DFT results

Calculations on Sc2ZrRh (space group Imm2) with r2SCAN meta-GGA yield an electron occupation of the 3d subshell per scandium atom of 1.8, a normalized first moment of the occupied Sc 3d projected density of states about E_F of -1.56 eV, an electron occupation of the 4d subshell per zirconium atom of 3.2, a normalized first moment of the occupied Zr 4d projected density of states about E_F of -1.74 eV, an electron occupation of the 4d subshell per rhodium atom of 8.4 and a normalized first moment of the occupied Rh 4d projected density of states about E_F of -3.04 eV.

Calculations on BaZnMo2O8 (space group P-3m1) with r2SCAN meta-GGA yield an electron occupation of the 5p subshell per barium atom of 5.9, an occupied Ba 5p band center relative to the valence band maximum of -10.25 eV, an electron occupation of the 3d subshell per zinc atom of 9.9, an occupied Zn 3d band center relative to the valence band maximum of -3.43 eV, an electron occupation of the 4d subshell per molybdenum atom of 3.4 and an occupied Mo 4d band center relative to the valence band maximum of -3.50 eV.

With r2SCAN+rVV10, we obtain for KCaAsCl6 (space group P312) an electron occupation of the 3p subshell per potassium atom of 6.0, an occupied K 3p band center relative to the valence band maximum of -11.67 eV, an electron occupation of the 4s subshell per arsenic atom of 2.0, an occupied As 4s band center relative to the valence band maximum of -8.83 eV, an electron occupation of the 4p subshell per arsenic atom of 2.2 and an electron occupation of the 3p subshell per chlorine atom of 5.5.

Calculations on ZrTiBr6 (space group P-1) with r2SCAN+U+rVV10 yield an electron occupation of the 4d subshell per zirconium atom of 2.6, an electron occupation of the 3d subshell per titanium atom of 2.6, an occupied Ti 3d band center relative to the valence band maximum of -1.49 eV, an electron occupation of the 4p subshell per bromine atom of 5.3 and an occupied Br 4p band center relative to the valence band maximum of -3.22 eV.

With r2SCAN meta-GGA, we obtain for DyMo2SbO9 (space group C2/c) an electron occupation of the 5d subshell per dysprosium atom of 1.1, an occupied Dy 5d band center relative to the valence band maximum of -3.46 eV, an electron occupation of the 4d subshell per molybdenum atom of 3.4, an occupied Mo 4d band center relative to the valence band maximum of -4.28 eV, an electron occupation of the 5s subshell per antimony atom of 1.5 and an occupied Sb 5s band center relative to the valence band maximum of -5.60 eV.

With r2SCAN meta-GGA, we obtain for Sc6Ni5Ru (space group Cmmm) an electron occupation of the 3d subshell per scandium atom of 1.9, a normalized first moment of the occupied Sc 3d projected density of states about E_F of -2.23 eV, an electron occupation of the 3d subshell per nickel atom of 8.9, a normalized first moment of the occupied Ni 3d projected density of states about E_F of -2.10 eV, an electron occupation of the 4d subshell per ruthenium atom of 7.6 and a normalized first moment of the occupied Ru 4d projected density of states about E_F of -2.29 eV.

With r2SCAN meta-GGA, we obtain for Y2ZrAlN (space group P4/mmm) an electron occupation of the 4d subshell per yttrium atom of 2.0, a normalized first moment of the occupied Y 4d projected density of states about E_F of -2.33 eV, an electron occupation of the 4d subshell per zirconium atom of 2.8, a normalized first moment of the occupied Zr 4d projected density of states about E_F of -2.10 eV, an electron occupation of the 3p subshell per aluminum atom of 2.4 and a normalized first moment of the occupied Al 3p projected density of states about E_F of -1.96 eV.

Calculations on V4Mo2Al3C3 (space group C2/c) with r2SCAN meta-GGA yield an electron occupation of the 3d subshell per vanadium atom of 3.9, a normalized first moment of the occupied V 3d projected density of states about E_F of -2.66 eV, an electron occupation of the 4d subshell per molybdenum atom of 5.2, a normalized first moment of the occupied Mo 4d projected density of states about E_F of -3.53 eV, an electron occupation of the 3p subshell per aluminum atom of 2.3 and a normalized first moment of the occupied Al 3p projected density of states about E_F of -3.57 eV.

Calculations on KLiCdO2 (space group C2/m) with r2SCAN meta-GGA yield an electron occupation of the 3p subshell per potassium atom of 6.0, an occupied K 3p band center relative to the valence band maximum of -12.71 eV, an electron occupation of the 4d subshell per cadmium atom of 10, an occupied Cd 4d band center relative to the valence band maximum of -6.79 eV, an electron occupation of the 2p subshell per oxygen atom of 5.3 and an occupied O 2p band center relative to the valence band maximum of -1.31 eV.

Calculations on AuSb2As (space group R-3m) with r2SCAN meta-GGA yield an electron occupation of the 5d subshell per gold atom of 9.6, a normalized first moment of the occupied Au 5d projected density of states about E_F of -5.03 eV, an electron occupation of the 5s subshell per antimony atom of 1.8, a normalized first moment of the occupied Sb 5s projected density of states about E_F of -9.20 eV, an electron occupation of the 5p subshell per antimony atom of 3.2 and a normalized first moment of the occupied Sb 5p projected density of states about E_F of -3.52 eV.

With r2SCAN meta-GGA, we obtain for La4CoAl (space group P2_1/m) an electron occupation of the 5d subshell per lanthanum atom of 2.3, a normalized first moment of the occupied La 5d projected density of states about E_F of -1.41 eV, an electron occupation of the 4f subshell per lanthanum atom of 0.2, a normalized first moment of the occupied La 4f projected density of states about E_F of -1.13 eV, an electron occupation of the 3d subshell per cobalt atom of 7.9 and a normalized first moment of the occupied Co 3d projected density of states about E_F of -1.67 eV.

Calculations on Ag3Zr3S8 (space group R-3m) with r2SCAN meta-GGA yield an electron occupation of the 4d subshell per silver atom of 9.7, a normalized first moment of the occupied Ag 4d projected density of states about E_F of -3.55 eV, an electron occupation of the 4d subshell per zirconium atom of 2.6, an electron occupation of the 3p subshell per sulfur atom of 4.7 and a normalized first moment of the occupied S 3p projected density of states about E_F of -3.03 eV.

Calculations on Ti2Nb5Mo (space group I4/mmm) with r2SCAN meta-GGA yield an electron occupation of the 3d subshell per titanium atom of 2.8, a normalized first moment of the occupied Ti 3d projected density of states about E_F of -1.16 eV, an electron occupation of the 4d subshell per niobium atom of 4.3, a normalized first moment of the occupied Nb 4d projected density of states about E_F of -1.75 eV, an electron occupation of the 4d subshell per molybdenum atom of 5.3 and a normalized first moment of the occupied Mo 4d projected density of states about E_F of -1.99 eV.

Calculations on Ca4Al6O12(SO4) (space group I-4) with r2SCAN meta-GGA yield an electron occupation of the 3p subshell per aluminum atom of 0.7, an occupied Al 3p band center relative to the valence band maximum of -2.56 eV, an electron occupation of the 3p subshell per sulfur atom of 1.2, an occupied S 3p band center relative to the valence band maximum of -5.88 eV, an electron occupation of the 2p subshell per oxygen atom of 5.2 and an occupied O 2p band center relative to the valence band maximum of -1.77 eV.

Calculations on K3CeBr6 (space group P2_1/c) with r2SCAN+U yield an electron occupation of the 3p subshell per potassium atom of 6.0, an occupied K 3p band center relative to the valence band maximum of -13.19 eV, an electron occupation of the 5d subshell per cerium atom of 1.6, an electron occupation of the 4f subshell per cerium atom of 1.2, an occupied Ce 4f band center relative to the valence band maximum of -0.18 eV and an electron occupation of the 4p subshell per bromine atom of 5.6.

Calculations on BiCuMg30O32 (space group P4/mmm) with r2SCAN meta-GGA yield an electron occupation of the 2p subshell per oxygen atom of 5.5 and an occupied O 2p band center relative to the valence band maximum of -5.41 eV.